Calculated properties

Q: What does hybrid DFT (HSE06) give for CdHg2ZnS4 (Cm) ([100] axis strained uniaxially by -1.5%)?
A: The distance from Cd to its farthest first-shell neighbor is 2.534 Å and the mean lateral strain ε_lat is 0.467 %.

Task: estimate the DFT (r2SCAN) result for BeCdSe2 (Cm) ((010) in-plane biaxial strain of -2.25%).
Answer: distance from Cd to its farthest first-shell neighbor 2.616 Å and ε⊥ (normal to the (010) plane) 1.929 %